DFT results

compound	space group	functional	avg. NN distance at the Ga site (5 neighbors) [Å]
GaInTe3	Cc, no. 9	PBE	2.918